Calculated properties

Sb2P2Se3Te3 (space group Pm) | PBE+D3(BJ) | average distance from the P site to its first coordination shell: 2.538 Å
P4O4SeTe (space group C2/m) | PBE+D3(BJ) | average distance from the P site to its first coordination shell: 2.402 Å
GaAl2BP4 (space group Cm) | DFT (PBEsol) (remark: doubtful: the result may have an error that comes from the set-up or the analysis) | average distance from the P site to its first coordination shell: 2.231 Å
InGaAlP3 (space group Cm) | DFT (PBE) | average distance from the P site to its first coordination shell: 2.439 Å